With DFT-r2SCAN, we obtain for O2Zr (space group No. 14) (baddeleyite, a < b < c, β = 99°, uniaxial tensile stress along [001]) a tensile modulus at low strain of 170 GPa.